DFT results

the gas-phase ion-pair formation e⁻ + Ni(CO)2(PF3) → Ni(CO)2⁺ + PF3⁻ + e⁻ was studied in ωB97M-V//ωB97X-D3(BJ) (remark: not checked against measurements; the double hybrid and the other functionals disagree), where its thermochemical threshold E$_{th}$(0 K) equals 8.83 eV.
Within CCSD(T)//ωB97X-D3(BJ), the gas-phase dissociative ionization e⁻ + BMe2(iPr) → BMe2⁺ + iPr + 2 e⁻ (remark: not checked against measurements) is found to have a thermochemical threshold E$_{th}$(0 K) of 10.18 eV.
Within ωB97M-V//ωB97X-D3(BJ), the gas-phase dissociative electron attachment e⁻ + Rh(EtCp)(CO) → Rh(CO)⁻ + EtCp (remark: not checked against measurements; a ground state's spin is unsure) is found to have a thermochemical threshold E$_{th}$(0 K) of 2.01 eV.
Within ωB97M-V//ωB97X-D3(BJ), the gas-phase dissociative electron attachment e⁻ + tBuOH → (CH3)2COH + CH3⁻ (parent molecule: tert-butanol) (remark: not checked against measurements) is found to have a thermochemical threshold E$_{th}$(0 K) of 3.56 eV.
Within PBE0-D3(BJ)//ωB97X-D3(BJ), the gas-phase dissociative electron attachment e⁻ + Rh(C5Me5)(cod) → Rh(cod) + C5Me5⁻ (cod: 1,5-cyclooctadiene) (remark: not checked against measurements) is found to have a thermochemical threshold E$_{th}$(0 K) of 2.63 eV.
the gas-phase dissociative ionization e⁻ + IrO2Cl2 → IrO2Cl + Cl⁺ + 2 e⁻ was studied in PBE0-D3(BJ)//ωB97X-D3(BJ) (remark: not checked against measurements), where its thermochemical threshold E$_{th}$(0 K) equals 14.48 eV.
Within r2SCAN-D4//ωB97X-D3(BJ), the gas-phase electron-impact dissociative ionization e + Ir(CO)$_{2}$(NO) → Ir(CO)$_{2}$⁺ + NO + 2e (remark: not checked against measurements; a ground state's spin is unsure) is found to have a thermochemical threshold E$_{th}$(0 K) of 11.10 eV.
Within ωB97M-V//ωB97X-D3(BJ), dissociative ionization of gas-phase C$_{2}$H by electron impact to give CH⁺ + C + 2e⁻ (parent molecule: ethynyl radical) (remark: not checked against measurements) is found to have a thermochemical threshold E$_{th}$(0 K) of 18.12 eV.
Within CCSD(T)//ωB97X-D3(BJ), the gas-phase dissociative electron attachment e⁻ + CaMe2 → CaMe⁻ + CH3 (remark: not checked against measurements) is found to have a thermochemical threshold E$_{th}$(0 K) of 1.20 eV.
the gas-phase ion-pair formation e⁻ + BaMe2 → BaMe⁺ + CH3⁻ + e⁻ was studied in CCSD(T)//ωB97X-D3(BJ) (remark: not checked against measurements), where its thermochemical threshold E$_{th}$(0 K) equals 6.62 eV.
the electron-attachment-induced cleavage of vapor-phase CrO$_{2}$F$_{2}$ into neutral CrO$_{2}$F and the atomic fluorine anion was studied in ωB97M-V//ωB97X-D3(BJ) (remark: not checked against measurements; unsure, as CCSD(T) disagrees; the double hybrid and the other functionals disagree), where its thermochemical threshold E$_{th}$(0 K) equals 0.73 eV.
Within ωB97M-V//ωB97X-D3(BJ), electron ionization of gaseous BH$_{2}$(CF$_{3}$) with neutral loss of BH$_{2}$ to leave CF$_{3}$⁺ and 2 free electrons (remark: not checked against measurements) is found to have a thermochemical threshold E$_{th}$(0 K) of 13.41 eV.
Within CCSD(T)//ωB97X-D3(BJ), the gas-phase dissociative ionization e⁻ + OsCp → Os + Cp⁺ + 2 e⁻ (remark: not checked against measurements; some of this molecule's thresholds have a large triples correction; a structure keeps a stray imaginary mode) is found to have a thermochemical threshold E$_{th}$(0 K) of 11.80 eV.
the gas-phase ion-pair formation e⁻ + HfBr(NMe2) → HfBr⁺ + NMe2⁻ + e⁻ was studied in r2SCAN-D4//ωB97X-D3(BJ) (remark: not checked against measurements; the spin-orbit correction may lower a closed shell slightly too much), where its thermochemical threshold E$_{th}$(0 K) equals 10.45 eV.
the electron-attachment-induced cleavage of vapor-phase NbO$_{2}$ into neutral NbO and the atomic oxygen anion was studied in r2SCAN-D4//ωB97X-D3(BJ) (remark: not checked against measurements), where its thermochemical threshold E$_{th}$(0 K) equals 5.15 eV.
Within CCSD(T)//ωB97X-D3(BJ), the gas-phase dissociative ionization e⁻ + SiH2Ph → SiH2⁺ + Ph + 2 e⁻ (remark: not checked against measurements) is found to have a thermochemical threshold E$_{th}$(0 K) of 12.35 eV.
Within r2SCAN-D4//ωB97X-D3(BJ), the gas-phase dissociative ionization e⁻ + Ga(NEt2)2 → Ga(NEt2) + NEt2⁺ (rearranged) + 2 e⁻ (remark: not checked against measurements) is found to have a thermochemical threshold E$_{th}$(0 K) of 6.28 eV.
the gas-phase dissociative ionization e⁻ + HfCp(OH)3 → Hf(OH)3⁺ + Cp + 2 e⁻ was studied in ωB97M-V//ωB97X-D3(BJ) (remark: not checked against measurements), where its thermochemical threshold E$_{th}$(0 K) equals 10.56 eV.
dissociative electron attachment to gas-phase SnF$_{2}$(OH)$_{2}$ forming OH⁻ and SnF$_{2}$(OH) was studied in ωB97M-V//ωB97X-D3(BJ) (remark: not checked against measurements), where its thermochemical threshold E$_{th}$(0 K) equals 1.95 eV.
Within B2GP-PLYP-D3(BJ)//ωB97X-D3(BJ), the gas-phase dissociative ionization e⁻ + PhNMe2 → C8H10N⁺ (SMILES [CH2]N(C)c1ccccc1) + H + 2 e⁻ (parent molecule: N,N-dimethylaniline) (remark: this method's mean absolute error is over its lab check's limit) is found to have a thermochemical threshold E$_{th}$(0 K) of 9.29 eV.
Within ωB97M-V//ωB97X-D3(BJ), the process e⁻ + HfCl$_{3}$(OAc) → HfCl$_{3}$⁻ + OAc (DEA, gas phase) (remark: not checked against measurements) is found to have a thermochemical threshold E$_{th}$(0 K) of 4.43 eV.
the gas-phase dissociative ionization e⁻ + Zn(CH2tBu)Cl → Zn(CH2tBu)⁺ + Cl + 2 e⁻ was studied in PBE0-D3(BJ)//ωB97X-D3(BJ) (remark: not checked against measurements), where its thermochemical threshold E$_{th}$(0 K) equals 11.32 eV.
Within ωB97M-V//ωB97X-D3(BJ), the gas-phase dissociative ionization e⁻ + Mo(O)H → MoO + H⁺ + 2 e⁻ (remark: not checked against measurements) is found to have a thermochemical threshold E$_{th}$(0 K) of 16.45 eV.
Within PBE0-D3(BJ)//ωB97X-D3(BJ), the gas-phase dissociative electron attachment e⁻ + AlHI → AlI + H⁻ (remark: not checked against measurements) is found to have a thermochemical threshold E$_{th}$(0 K) of 1.02 eV.